PBE predicts that ordered Sr₀.₂₅Ca₀.₇₅S in Pm3̄m, no. 221 has a mixing energy relative to SrS and CaS in the Fm3̄m structure of 23.71 meV atom⁻¹.